Calculated properties

| compound | case | theory | remark | result |
|---|---|---|---|---|
| gas-phase reaction HfCl4(PH3) → HfCl4 + PH3 | - | a collision-limit estimate on CCSD(T)//PBE0-D3(BJ) | not checked against measurements | log10 of the upper limit to the high-pressure-limit rate constant (s⁻¹) at 200 °C 12.6 |
| V_O defect in amorphous In<sub>2</sub>O<sub>3</sub> | 180-atom supercell, sample 7 | HSE06 (relaxed in HSE06) + transition-state theory with r2SCAN prefactors | a learned potential made the glass; not checked against measurements; corrected for the glass's own relaxation | log10 of the defect diffusion coefficient in cm²/s for charge state +2 at 100 °C -21.7; log10 of the defect diffusion coefficient in cm²/s for charge state +2 at 200 °C -17.1; log10 of the defect diffusion coefficient in cm²/s for charge state +2 at 300 °C -14.0; log10 of the defect diffusion coefficient in cm²/s for charge state +2 at 400 °C -11.8 |